Simulation summary

| Compound | Symmetry | System | Theory | Result |
|---|---|---|---|---|
| tetragonal NOClF4 | I4cm, tetragonal | at 0.5 GPa | DFT (LDA) | computed E_g^dir 1.587 eV |
| BaPb2Te3 | P-3m1 | - | vdW-DF2 | electron effective mass m* 0.19 m_0 |
| rhombohedral AgInSeTe | R3m, rhombohedral | +2.4% biaxial strain in the (0001) plane | TM | volume per atom 31.2 A^3/atom |
| tetragonal Hf2Ru | I4/mmm, tetragonal | - | AM05 | density of states N(E) averaged over approximately E_F ± 0.2 eV 1.056 states/eV per atom; Fermi velocity averaged over the Fermi surface 3.183 10⁵ m/s |